Formula & System & Functional & Remark & Mean Born effective charge Z*aa of Ti [e] & Average Born dynamical charge of Ti along b [e] & Average Born effective charge of Ti along the c axis [e] & Mean Born effective charge Z*aa of P [e] & Average Born dynamical charge of P along b [e] & Average Born effective charge of P along the c axis [e] \\
\hline
rutile TiO2 with 1 P for Ti and 1 N for O in 16 formula units & lowest arrangement found, stress-free, space group Cm, the ideal rutile cell's axes a ≤ b & PBEsol on r²SCAN+rVV10 geometries & not checked against measurements; the rutile cell is partly reconstructed; the rutile cell can't hold a distortion that may lower it & 5.63 & 5.77 & 7.07 & 5.34 & 2.95 & 4.11 \\